* tetragonal AlGeMn2 (I4mm), uniaxial [110] strain of +2%, laterally clamped: PBEsol min. optical phonon freq. at Γ (imag. as negative) 106.3 cm⁻¹
* tetragonal BaO4Pb3 (I4mm), in the SrPb3O4 lattice: MACE-MPA-0 (machine-learned potential) min. optical phonon freq. at Γ (imag. as negative) 47.17 cm⁻¹
* monoclinic BiSbSeTe2 (P2/m), +1.5% [010] uniaxial strain: rVV10 min. optical phonon freq. at Γ (imag. as negative) 38.88 cm⁻¹
* monoclinic AgCsO2Pd (C2/m): PBEsol min. optical phonon freq. at Γ (imag. as negative) -25.44 cm⁻¹
* tetragonal CuScY2 (P4mm): PBEsol min. optical phonon freq. at Γ (imag. as negative) 95.09 cm⁻¹, phonon contribution to the basal-plane electrical resistivity at room temperature 58.55 μΩ·cm, c-axis ρe-ph at room temperature 172.4 μΩ·cm, electron-phonon coupling strength λ 0.720, electronic mean free path at room temperature 1.833 nm
* hexagonal titanium diselenide (P63mc), (0001) biaxial strain, ε∥ = +1.6%, ε⊥ = 0: HSE06+D3(BJ) min. optical phonon freq. at Γ (imag. as negative) 28.14 cm⁻¹
* rock-salt silver(I) chloride (Fm-3m), -1.6% [111] uniaxial strain: r2SCAN min. optical phonon freq. at Γ (imag. as negative) 111.7 cm⁻¹, average ε∞ 4.531, long-wavelength index of refraction (isotropic average) 2.129, optical anisotropy Δn (ne − no) -0.015; vs observed: unstrained AgCl (Fm-3m): electronic permittivity 4 (table mostly at 300 K); unstrained AgCl (cubic, Fm-3m): refractive index 2.071 (293 K)
* tetragonal NiRh2Ti3 (P4/mmm): r2SCAN min. optical phonon freq. at Γ (imag. as negative) 52.64 cm⁻¹
* triclinic C4GePb2Si2Sn (P1), +0.5% [001] uniaxial strain: PET-MAD-S 1.6 (machine-learned potential) min. optical phonon freq. at Γ (imag. as negative) 85.24 cm⁻¹
* tetragonal AsGeNi2Y (I4mm): PBEsol min. optical phonon freq. at Γ (imag. as negative) 78.95 cm⁻¹
* tetragonal AuI2Rb3 (I4/mmm): PBEsol min. optical phonon freq. at Γ (imag. as negative) 16.86 cm⁻¹, average ε∞ 3.134, long-wavelength index of refraction (isotropic average) 1.770, optical anisotropy Δn (ne − no) -0.006
* tetragonal F5Rb4Tl (I4): PET-MAD-S 1.6 (machine-learned potential) min. optical phonon freq. at Γ (imag. as negative) 49.92 cm⁻¹